First-principles data

Calculations on the (11-20) surface plane of KAsF6 (potassium hexafluoroarsenate) (space group R-3, no. 148) (3.7 Å slab) with HSE06@PBE yield a calculated energy band gap of 8.37 eV.
Calculations on the (11-20) surface plane of GaN (gallium nitride) (4.8 Å slab) with PBE0@PBE yield a calculated energy band gap of 3.28 eV. In the lab, bulk GaN (2H, P63mc) shows a band gap of 3.4 eV.
With PBE+D3(BJ), we obtain for dhcp aluminum(10-10) (space group P6_3/mmc, no. 194) (12.4 Å slab) a calculated energy band gap of 0.00 eV. In experiments on bulk Al (phase not stated), the band gap is 0 eV (a metal, no gap).
With r²SCAN, we obtain for the (001) surface plane of hafnium zirconium nitride (HfZr2N3) (space group I4/mmm, no. 139) (13.8 Å slab) a calculated energy band gap of 0.00 eV.
With GGA-PBEsol, we obtain for intermetallic LiZn (space group Pm-3m, no. 221) a calculated energy band gap of 0.00 eV.
With BLYP+D3, we obtain for ordered ZnS0.5Se0.5(11-20) (space group P3m1, no. 156) (9.6 Å slab) a calculated energy band gap of 2.69 eV.
Calculations on FeB-type titanium monoboride(010) (9.1 Å slab) with GGA-PBEsol yield a calculated energy band gap of 0.00 eV. In the lab, bulk TiB (Pnma) shows a band gap of 0 eV (a metal, no gap).
With HSE, we obtain for tetragonal lead titanate a calculated energy band gap of 2.93 eV.
Calculations on ordered In0.2Ga0.4Al0.4As (space group Cm, no. 8) with AM05 yield a calculated energy band gap of 0.53 eV.
With HSE06@PBE, we obtain for Li2ClF(110) (space group P4/mmm, no. 123) (11.9 Å slab) (remark: doubtful: the cells may differ in a second way, such as a distortion that only some of them made, so their differences needn't come from the stated change) a calculated energy band gap of 7.73 eV.
With r2SCAN+rVV10, we obtain for a sheet of CdMnCl4 (space group P2/m) (1 layer) a calculated energy band gap of 3.16 eV.
With GGA-PBE, we obtain for the (100) surface plane of MgSiO3 (magnesium metasilicate) (space group C2/m, no. 12) (20.7 Å slab) a calculated energy band gap of 3.29 eV. In the lab, bulk MgSiO3 (enstatite, Pbca) shows a band gap of 8.8 eV (300 K, normal-incidence specular reflectance).